Task: estimate the optB88-vdW result for AgPbBi2Te4 in P2/m (at 2 GPa).
Answer: electronic DOS in a window of about ±0.2 eV centered on the Fermi energy 0.427 states/eV per atom

Task: estimate the PBEsol+D3(BJ) result for magnesium metastannate in R32.
Answer: calculated direct band gap 2.114 eV

Q: What does r2SCAN meta-GGA give for Fe2Rh8Zn2SnPb3 in I4/mmm (-0.8% uniaxial strain along [001])?
A: The magnetic moment per atom is 0.52 μ_B/atom.

Task: estimate the GGA-PBEsol result for NaCu2VS4 in P-42m (+2.4% uniaxial strain along [110], other dimensions held).
Answer: electron effective mass m* 2.69 m₀

Task: estimate the DFT-LDA result for SrNiCuAu in Pm.
Answer: electronic DOS in a window of about ±0.2 eV centered on the Fermi energy 0.476 states/eV per atom

Task: estimate the r2SCAN+D3(BJ) result for CuTeAsSe in R3m (remark: doubtful: it includes the strain energy of another functional's geometry).
Answer: E_f 0.02 eV/atom

Q: What does HSE06 hybrid DFT give for Sn₂ZnBi₂ in I4/mmm?
A: The cell volume per atom is 29.2 Å³/atom.

Q: What does PET-MAD-S 1.6 (machine-learned potential) give for V₁₀NbW in C2/m (Immm order)?
A: The cell volume per atom is 14.2 Å³/atom.